Calculations on the band of the umbrella of CH3 bonded to three Rh (one mode per cell) at the reacting site after the step InMe3 → InMe2* + Me* on bare Rh(111) (1.0 nm² cell) with r2SCAN+rVV10 (remark: such values missed their lab check in r2SCAN+rVV10; the product may have lower forms) yield a harmonic frequency of 1186 cm-1 and an ω_harm (D in place of H) of 888 cm-1.